Calculated properties

When a lone gold adatom on the bare (-111) facet of monoclinic-phase ZrO<sub>2</sub> is calculated with transition-state theory on PBEsol with r²SCAN+rVV10's prefactor (remark: the same calculation in r2SCAN+rVV10 missed its lab check on barriers), the surface-diffusion hop rate per path, lowest-barrier direction, 25 °C is 5.7e+06 s⁻¹, the surface-diffusion hop rate per path, lowest-barrier direction, 100 °C is 7.4e+07 s⁻¹, the surface-diffusion hop rate per path, lowest-barrier direction, 250 °C is 1.4e+09 s⁻¹ and the surface-diffusion hop rate per path, lowest-barrier direction, 400 °C is 6.8e+09 s⁻¹. When a single lead atom on the (0001) face of osmium is calculated with transition-state theory on r²SCAN+rVV10 (remark: this method missed its lab check on barriers; only a scale, as the barrier is under 3 kT), the surface-diffusion hop rate per path, lowest-barrier direction, 25 °C is 3.7e+10 s⁻¹, the surface-diffusion hop rate per path, lowest-barrier direction, 100 °C is 6.7e+10 s⁻¹, the surface-diffusion hop rate per path, lowest-barrier direction, 250 °C is 1.3e+11 s⁻¹ and the surface-diffusion hop rate per path, lowest-barrier direction, 400 °C is 2e+11 s⁻¹. When a single niobium atom on the (111) face of palladium is calculated with transition-state theory on PBEsol (remark: the same calculation in r2SCAN+rVV10 missed its lab check on barriers), the surface-diffusion hop rate per path, lowest-barrier direction, 25 °C is 6.3e+10 s⁻¹ and the surface-diffusion hop rate per path, lowest-barrier direction, 100 °C is 1.4e+11 s⁻¹. When an isolated Co adatom on Cu(111) under 3% biaxial compressive strain is calculated with transition-state theory on PBEsol with r²SCAN+rVV10's prefactor (remark: not checked against measurements; only a scale, as the barrier is under 3 kT), the surface-diffusion hop rate per path, lowest-barrier direction, 25 °C is 9.5e+11 s⁻¹, the surface-diffusion hop rate per path, lowest-barrier direction, 100 °C is 1.1e+12 s⁻¹, the surface-diffusion hop rate per path, lowest-barrier direction, 250 °C is 1.3e+12 s⁻¹ and the surface-diffusion hop rate per path, lowest-barrier direction, 400 °C is 1.5e+12 s⁻¹. We ran transition-state theory on RPBE with r²SCAN+rVV10's prefactor on a single sulfur atom on the (100) face of silver (remark: the same calculation in r2SCAN+rVV10 missed its lab check on barriers) and found that its surface-diffusion hop rate per path, lowest-barrier direction, 25 °C is 4.0 s⁻¹, its surface-diffusion hop rate per path, lowest-barrier direction, 100 °C is 1000 s⁻¹, its surface-diffusion hop rate per path, lowest-barrier direction, 250 °C is 560000 s⁻¹ and its surface-diffusion hop rate per path, lowest-barrier direction, 400 °C is 1.9e+07 s⁻¹. When a single As adatom on bare GaAs(110) is calculated with transition-state theory on HSE06//r²SCAN+rVV10 with r²SCAN+rVV10's prefactor (remark: the same calculation in r2SCAN+rVV10 missed its lab check on barriers; a lower route may have been missed), the surface-diffusion hop rate per path, lowest-barrier direction, 25 °C is 4.6e-07 s⁻¹, the surface-diffusion hop rate per path, lowest-barrier direction, 100 °C is 0.0031 s⁻¹, the surface-diffusion hop rate per path, lowest-barrier direction, 250 °C is 72 s⁻¹ and the surface-diffusion hop rate per path, lowest-barrier direction, 400 °C is 19000 s⁻¹. We ran transition-state theory on PBEsol on an isolated Co adatom on Rh(111) under 1.5% biaxial compressive strain (remark: not checked against measurements; only a scale, as the barrier is under 3 kT) and found that its surface-diffusion hop rate per path, lowest-barrier direction, 400 °C is 1.5e+11 s⁻¹. When a single Co adatom on Al(111) with Mg in a quarter of its top layer is calculated with transition-state theory on PBEsol with r²SCAN+rVV10's prefactor (remark: not checked against measurements; the adatom is metastable, as it's lower once it enters or rearranges the surface; functionals disagree on its spin; the added element's arrangement is assumed), the surface-diffusion hop rate per path, lowest-barrier direction, 25 °C is 0.00038 s⁻¹, the surface-diffusion hop rate per path, lowest-barrier direction, 100 °C is 0.64 s⁻¹, the surface-diffusion hop rate per path, lowest-barrier direction, 250 °C is 3100 s⁻¹ and the surface-diffusion hop rate per path, lowest-barrier direction, 400 °C is 340000 s⁻¹.